## Sr2Cu3AuSn4 (P-4m2)
DFT (r2SCAN) results
optical reflectivity R at 450 nm: 44 %
optical reflectivity R at 550 nm: 45 %
optical reflectivity R at 633 nm: 60 %
optical reflectivity R at 650 nm: 63 %

## rhombohedral SrCa₂Pd₂Pt₇ (No. 166)
DFT (r2SCAN) results
optical reflectivity R at 450 nm: 57 %
optical reflectivity R at 550 nm: 65 %
optical reflectivity R at 633 nm: 65 %
optical reflectivity R at 650 nm: 64 %